First-principles data

Compound & Symmetry & System & Method & Static k value \\
\hline
Sc$_{3}$In$_{3}$GaN$_{7}$ & R3m, rhombohedral & (0001)-plane biaxial strain: -1% & r²SCAN & 43.0 \\